{"formula": "monoclinic Be2Sn2As3P", "sg": "#5", "case": "evaluated at temperature T = 600 K", "xc": "DFT-r2SCAN", "single-grain lattice thermal conductivity κl (a axis, 100 nm grain) [W/(m K)]": 4.3, "κL ∥ b (within one 100 nm grain) [W/(m K)]": 4.6, "lattice thermal conductivity along the c axis within a single 100 nm grain [W/(m K)]": 4.8}
{"formula": "scheelite-type PrAsO4", "case": "evaluated at temperature T = 300 K", "xc": "DFT-r2SCAN", "single-grain lattice thermal conductivity κl (a axis, 100 nm grain) [W/(m K)]": 6.0, "κL ∥ b (within one 100 nm grain) [W/(m K)]": 6.0, "lattice thermal conductivity along the c axis within a single 100 nm grain [W/(m K)]": 4.4}
{"formula": "CuInSe2", "sg": "P3m1", "case": "at 300 K", "xc": "r2SCAN+rVV10", "single-grain lattice thermal conductivity κl (a axis, 100 nm grain) [W/(m K)]": 3.0, "κL ∥ b (within one 100 nm grain) [W/(m K)]": 3.0, "lattice thermal conductivity along the c axis within a single 100 nm grain [W/(m K)]": 1.5}
{"formula": "rhombohedral SrZn(SO4)2", "sg": "#148", "case": "evaluated at temperature T = 300 K", "xc": "DFT-r2SCAN", "single-grain lattice thermal conductivity κl (a axis, 100 nm grain) [W/(m K)]": 1.8, "κL ∥ b (within one 100 nm grain) [W/(m K)]": 1.8, "lattice thermal conductivity along the c axis within a single 100 nm grain [W/(m K)]": 1.4}